DFT results

According to transition-state theory on r2SCAN+rVV10, the reaction O-H* + MoF6 → O-MoF5* + HF at a full inhibitor layer of acetylacetone (enol) (bound by Hacac → C5H7O2* + H*; 0.7 per nm²) on a-SiO2 with an OH site density of 4.1 sites/nm² (A = 1.45 nm², P = 10 Pa) (remark: not checked against measurements; one patch of a glass that a learned potential made; the slab has a lower form; with estimated vibrations) has an Arrhenius activation energy of the reaction from the adsorbed state at 400 °C of 0.65 eV, a log10 A (s⁻¹), reaction from the adsorbed state, 400 °C of 12.4, a log10 of the first-order rate constant for reaction of the adsorbed species, in s⁻¹, at 400 °C of 7.5, a log10 of the back-reaction rate constant in s⁻¹ at 400 °C of 8.9, an Ea,des of the gaseous product at 400 °C (Arrhenius) of 0.33 eV and a log₁₀ of the Arrhenius prefactor for desorption of the gaseous reaction product, in s⁻¹, at 400 °C of 15.1.
At the transition-state theory on rev-vdW-DF2//r2SCAN+rVV10 level, the reaction SiH2I2 → SiH2I* + I* at a full inhibitor layer of butanethiol (bound by BuSH → C4H9* + S* + ½ H2; 2.7 per nm²) on clean (110) facet of W (A = 1.48 nm², P = 10 Pa) (remark: not checked against measurements; from a constrained structure, not a true saddle; the inhibitors move aside, over an unknown barrier; the top may be a constrained point on the way into the layer; with estimated vibrations) shows an Arrhenius activation energy of the reaction from the adsorbed state at 400 °C of 1.04 eV, a log10 of the first-order rate constant for reaction of the adsorbed species, in s⁻¹, at 400 °C of 4.4 and a log10 of the reaction probability per surface collision at 400 °C of -9.5.
According to transition-state theory on r2SCAN+rVV10, the reaction O-H* + Mo(cht)(CO)3 → O-Mo(CO)3(cht·H)* (Mo(cht)(CO)3 = tricarbonyl(cycloheptatriene)molybdenum) on β-Si3N4(0001) surface terminated with 6.0 OH nm⁻² and 6.0 NH nm⁻² (A = 1.50 nm², P = 10 Pa) (remark: this method missed its lab check on sticking probabilities; the slab has a lower form; with estimated vibrations) has an Arrhenius activation energy of the reaction from the adsorbed state at 250 °C of 1.17 eV, a log10 A (s⁻¹), reaction from the adsorbed state, 250 °C of 11.6, a log10 of the first-order rate constant for reaction of the adsorbed species, in s⁻¹, at 250 °C of 0.4, a log10 of the back-reaction rate constant in s⁻¹ at 250 °C of 3.5 and a log10 of forward reaction events per site per second at 250 °C, disregarding the reverse reaction of -6.7.
At the transition-state theory on rev-vdW-DF2//r2SCAN+rVV10 level, the reaction Ru(tmm)(CO)3 → C7H5O3Ru* + H* (by C-H scission; Ru(tmm)(CO)3 = tricarbonyl(trimethylenemethane)ruthenium) at a full inhibitor layer of benzaldehyde (bound by benzaldehyde → C7H5O* + ½ H2; 2.5 per nm²), less one molecule per cell, on clean (0001) facet of Ru (A = 1.57 nm², P = 10 Pa) (remark: not checked against measurements; with estimated vibrations) shows an Arrhenius activation energy of the reaction from the adsorbed state at 250 °C of 0.47 eV, a log10 of the first-order rate constant for reaction of the adsorbed species, in s⁻¹, at 250 °C of 7.9, a log10 of the back-reaction rate constant in s⁻¹ at 250 °C of 9.1 and a log10 of the reaction probability per surface collision at 250 °C of -4.5.
According to transition-state theory on rev-vdW-DF2//r2SCAN+rVV10, the reaction RuCp2 → C10H9Ru* + H* (by C-H scission, on the surface's metal atoms; RuCp2 = bis(cyclopentadienyl)ruthenium) at a full inhibitor layer of butanethiol (bound by BuSH → C4H9S* + ½ H2; 5.6 per nm²), less one molecule per cell, on TiN (100), bare (A = 1.78 nm², P = 10 Pa) (remark: not checked against measurements; from a constrained structure, not a true saddle; the reference layer relaxed to a lower form; with estimated vibrations) has an Arrhenius activation energy of the reaction from the adsorbed state at 250 °C of 4.10 eV, a log10 of the first-order rate constant for reaction of the adsorbed species, in s⁻¹, at 250 °C of -26.7 and a log10 of the reaction probability per surface collision at 250 °C of -39.6.
According to transition-state theory on rev-vdW-DF2//r2SCAN+rVV10, the reaction Mo(CO)6 → Mo(CO)5* + CO at a full inhibitor layer of butyl(dimethylamino)dimethylsilane (bound by SiMe2(nBu)(NMe2) + H* → SiC6H15* + C2H7N; 2.7 per nm²), less one molecule per cell, on amorphous Al2O3 with 7.2 OH per nm² (1.11 nm² cell, gas at 10 Pa) (remark: not checked against measurements; one patch of a glass that a learned potential made; the reference layer relaxed to a lower form; the slab has a lower form; with estimated vibrations) has an Arrhenius activation energy of the reaction from the adsorbed state at 250 °C of 1.87 eV, a log10 of the first-order rate constant for reaction of the adsorbed species, in s⁻¹, at 250 °C of -5.8, a log10 of the back-reaction rate constant in s⁻¹ at 250 °C of 4.3 and a log10 of the reaction probability per surface collision at 250 °C of -19.4.
According to transition-state theory on rev-vdW-DF2//r2SCAN+rVV10, the reaction O-H* + Hf(NMe2)4 → O-Hf(NMe2)3* + HNMe2 (Hf(NMe2)4 = tetrakis(dimethylamido)hafnium) at a full inhibitor layer of aniline (bound by aniline + OH* → C6H6N* + H2O; 2.7 per nm²) on OH-terminated a-MoO3 (4.1 OH/nm²) as a model for molybdenum native oxide (A = 1.46 nm², P = 10 Pa) (remark: not checked against measurements; a structure isn't fully relaxed; from a constrained structure, not a true saddle; its electronic state is in doubt; one patch of a glass that a learned potential made; with estimated vibrations) has an Arrhenius activation energy of the reaction from the adsorbed state at 250 °C of 1.23 eV, a log10 of the first-order rate constant for reaction of the adsorbed species, in s⁻¹, at 250 °C of 1.2, a log10 of the back-reaction rate constant in s⁻¹ at 250 °C of -8.1 and a log10 of the reaction probability per surface collision at 250 °C of -6.0.
At the transition-state theory on rev-vdW-DF2//r2SCAN+rVV10 level, the reaction Mo(CO)6 → Mo(CO)5* + CO* at a full inhibitor layer of CF3COOH (bound by CF3COOH → C2OF3* + O* + ½ H2; 3.9 per nm²) on bare Mo(110) (1.54 nm² cell, gas at 10 Pa) (remark: not checked against measurements; from a constrained structure, not a true saddle; with estimated vibrations) shows an Arrhenius activation energy of the reaction from the adsorbed state at 250 °C of 1.22 eV, a log10 of the first-order rate constant for reaction of the adsorbed species, in s⁻¹, at 250 °C of -2.8, a log10 of the back-reaction rate constant in s⁻¹ at 250 °C of 5.4 and a log10 of forward reaction events per site per second at 250 °C, disregarding the reverse reaction of -11.6.
According to transition-state theory on optB88-vdW//r2SCAN+rVV10, the reaction [C6H6N]* + HfCp2Me2 → Me* + [C6H6N]Hf(C5H5)2Me (HfCp2Me2 = bis(cyclopentadienyl)dimethylhafnium) at a full inhibitor layer of aniline (bound by aniline + OH* → C6H6N* + H2O; 4.2 per nm²) on amorphous HfO2 with 6.7 OH per nm² (1.19 nm² cell, gas at 10 Pa) (remark: not checked against measurements; one patch of a glass that a learned potential made; with estimated vibrations) has an Arrhenius activation energy of the reaction from the adsorbed state at 250 °C of 2.33 eV, a log10 of the first-order rate constant for reaction of the adsorbed species, in s⁻¹, at 250 °C of -11.1, a log10 of the back-reaction rate constant in s⁻¹ at 250 °C of -8.7, an Ea,des of the gaseous product at 250 °C (Arrhenius) of 1.19 eV, a log10 k_des (k_des in s⁻¹) for the gaseous product at 250 °C of 8.3 and a log10 of the reaction probability per surface collision at 250 °C of -21.8.
At the transition-state theory on rev-vdW-DF2//r2SCAN+rVV10 level, the reaction [C2H3O2]* + Hf(MeCp)2Me(OMe) → Me* + [C2H3O2]Hf(MeCp)2(OMe)* (Hf(MeCp)2Me(OMe) = methoxo(methyl)bis(methylcyclopentadienyl)hafnium) at a full inhibitor layer of acetic acid (bound by AcOH → C2H3O2* + ½ H2; 6.7 per nm²) on clean (111) facet of Cu (A = 1.48 nm², P = 10 Pa) (remark: not checked against measurements; a higher saddle may lie on the way; an unconfirmed saddle; with estimated vibrations) shows an Arrhenius activation energy of the reaction from the adsorbed state at 250 °C of 2.63 eV, a log10 of the first-order rate constant for reaction of the adsorbed species, in s⁻¹, at 250 °C of -13.7 and a log10 of the reaction probability per surface collision at 250 °C of -28.6.